Computed values

Compound  Space group  Theory  Remark  Result  experiment
trigonal SnCaTeO₆  P312  r2SCAN  -  E_f -1.95 eV per atom  -
orthorhombic ThTl₂OF₄  Amm2  r2SCAN  -  magnetic moment per atom 0.00 μB per atom  -
BaGe2P2  I41/amd  r2SCAN  -  E_f -0.54 eV per atom  -
tetragonal lithium manganese rhodium phosphide (Li₃Mn₂RhP₃)  P4/nmm  r2SCAN  -  mass per unit volume 3.80 g cm⁻³; E_compound − E_competing phases 47 meV atom⁻¹; atomization energy per atom 3.74 eV per atom; density of states at the Fermi level 0.30 per eV per atom  -
rhombohedral AlBiO₃  -  r²SCAN+D4  -  mass per unit volume 8.57 g cm⁻³; E_compound − E_competing phases 38 meV atom⁻¹  density 8.201 g/cm³ (perovskite, from unit-cell volume)
orthorhombic RhTcGeAs  Pmn2₁  r2SCAN  the magnetic order is undecided  magnetic moment per atom 0.09 μB per atom  -
orthorhombic nickel platinum oxide (NiPt₃O₆)  Cmmm  HSE06  -  calculated electronic band gap 1.08 eV  -
tetragonal manganese uranium oxide (MnU₂O₆)  P4₂/mnm  PBEsol  -  magnetic moment per atom 0.78 μB per atom  -